Al₂GaB₂As₅ (#160) / rev-vdW-DF2 / calculated VBM–CBM gap: 0.25 eV
VMoCr₂N₄ (#187), (112̄0) face, slab thickness = 5.5 Å / PBEsol / calculated VBM–CBM gap: 0.00 eV
CrWNb₂C₂ (#99), (1 1 0) face, slab thickness = 6.7 Å / HSE06 / calculated VBM–CBM gap: 0.00 eV
ordered Sr₀.₈Ca₀.₂S (#139), (1 0 0) face, slab thickness = 8.4 Å / HISS / calculated VBM–CBM gap: 3.46 eV
Au2CuAgIn4Te8 (Amm2) / HSE06 / calculated VBM–CBM gap: 0.36 eV
ordered Hf₀.₅Ti₀.₅SiO₄ (#71), (0 1 0) face, slab thickness = 9.4 Å / HSE06 / calculated VBM–CBM gap: 2.52 eV
RhAu3Cu4 (C2/m) / HSE06 / calculated VBM–CBM gap: 0.00 eV
Hf2TaNbGe2 (Immm), (001) surface, 22.0 Å film / r²SCAN+SOC / calculated VBM–CBM gap: 0.00 eV
RbCsHOCl (#8), (0 1 0) face, slab thickness = 12.9 Å / PBEsol+D3(BJ) / calculated VBM–CBM gap: 2.25 eV
cesium magnesium triiodide (#194), (101̄0) face, slab thickness = 21.1 Å / r²SCAN+D4 / calculated VBM–CBM gap: 3.88 eV; vs measured: bulk CsMgI3 (CsNiCl3 type, P63/mmc): band gap = 4.8 eV (approximate value)
Si2GeO6 (Cm) / HSE06 / calculated VBM–CBM gap: 6.29 eV
Co₂Y₃ (#164) / HSE06 / calculated VBM–CBM gap: 0.00 eV
Ag₂BaSiSe₂Te₂ (#42), (1 1 0) face, slab thickness = 7.3 Å / HSE06 / calculated VBM–CBM gap: 2.49 eV
Cd₄Mn₃Sc₂ (#69) / HSE06 / calculated VBM–CBM gap: 0.00 eV
lithium fluorosulfate (#12), isolated sheet, 1 layer thick / rVV10 / calculated VBM–CBM gap: 5.99 eV
Ga₂InAs₂Sb (#8), (0 1 0) face, slab thickness = 10.5 Å / HSE06 / calculated VBM–CBM gap: 1.33 eV
ZnSnO₂ (#2), (0 0 1) face, slab thickness = 22.2 Å / r2SCAN / calculated VBM–CBM gap: 1.88 eV
Al₈In (#139), (0 0 1) face, slab thickness = 6.0 Å / HSE06 / calculated VBM–CBM gap: 0.00 eV
AlGa₂AsS₃ (#8) / MGGAC / calculated VBM–CBM gap: 2.05 eV
Ga₂S₂Te (#166), isolated sheet, 2-layer stack / LDA / calculated VBM–CBM gap: 0.00 eV
Ti₂MoHf₂S₅Se₅ (#8) / PBEsol / calculated VBM–CBM gap: 0.00 eV
ordered W₀.₅Mo₀.₅STe (#6), isolated sheet, 1 layer thick / HSE06+D3(BJ) / calculated VBM–CBM gap: 1.61 eV
Zr4CrZn3 (P4/mmm), (110) surface, 4.6 Å film / HISS / calculated VBM–CBM gap: 0.00 eV
La2WO6 (Pmn21) / HSE06 / calculated VBM–CBM gap: 4.41 eV